Compound, Space group, System, Method, Remark, "E_rel (reference: P3m1 ordering, 38% unlike pairs) [meV atom⁻¹]"
HfSSe, "P3m1, No. 156", "ordered, space group P3m1, 50% unlike pairs", PBE+D3(BJ), -, -2.789
Zn5Mg3O8, "P3m1, No. 156", "ordered, space group P3m1, 12% unlike pairs", DFT-PBEsol, -, 3.023
GaAlP2, P3m1, P3m1 order with 50% unlike pairs, HSEsol, doubtful: it includes the strain energy of another functional's geometry, 0.695
HgCdTe2, "P3m1, No. 156", "ordered, space group P3m1, 12% unlike pairs", Stillinger-Weber (force field), -, 0.002
Zn2SSe, P3m1, P3m1 order with 12% unlike pairs, Stillinger-Weber (force field), -, -2.204
ZnMgO2, "P3m1, No. 156", "ordered, space group P3m1, 50% unlike pairs", DFT-r2SCAN, doubtful: it includes the strain energy of another functional's geometry, -1.726
ZnMgSe2, "P3m1, No. 156", "ordered, space group P3m1, 25% unlike pairs", PET-MAD-S 1.6+D3(BJ) (machine-learned potential), -, -2.271